DFT results

According to PET-OMat-S (machine-learned potential), Pd2Ni2SnSi3 in No. 6 (remark: without LO-TO splitting) has a highest optical phonon frequency at Γ of 363 cm^-1.